With r2SCAN+D3(BJ), we obtain for Sn3Pt2S8Se2 (P3m1) a volume of 21.8 Å³ per atom.